Simulation summary

According to HSE06 on r2SCAN geometries, a Ga atom (bonded to 4 O; 2.76 Å from the defect) at an O vacancy holding two H (charge +2; as one H on metal and a hydroxyl; the missing O was bonded to 1 Ga and 2 Zn; nearest metals Ga at 1.8 Å, Zn at 2.5 Å, Zn at 2.8 Å, In at 3.1 Å and Ga at 3.7 Å) in amorphous InGaZnO4 of low density (4.75 g/cm³) (remark: such values missed their lab check; a learned potential made the glass) has a nuclear quadrupole coupling constant C_Q of ⁷¹Ga of 15.1 MHz.